Computed values

At the r2SCAN+rVV10 level, the reaction O-Zr(C5H5)(NMe2)2* + H2 → O-ZrH(C5H5)(NMe2)* + HNMe2 (co-reactant's ligand exchange; following O-H* + ZrCp(NMe2)3 → O-Zr(C5H5)(NMe2)2* + HNMe2; the grafted Zr is bonded to one O of the surface) on α-cristobalite SiO2(101) with 4.9 single silanols per nm² (1.63 nm² cell) shows a Hirshfeld (stockholder) charge of the reacting N atom in the transition structure of -0.20 e.